Simulation summary

crystal; symmetry; case; method; remark; density of states N(E) averaged over approximately E_F ± 0.4 eV [states/eV per atom]
Zr3Ta5C8; C2/m; neutral Ta-on-Zr antisite (site 2 of 2), 48-atom cell; GGA-PBEsol; -; 0.282
In2 Te3; R-3c, No. 167; -; GGA-PBEsol; doubtful; 0.273
Ag2 P4 Sr3 Zn2; P-3m1, No. 164; -; vdW-DF2; -; 0.070
ordered Mg₀.₇₅Zn₀.₂₅Pt; C2/m, No. 12; Ca(Mg) defect (next to 8 Pt and 4 Zn), site fraction 1/12; BEEF-vdW; -; 0.247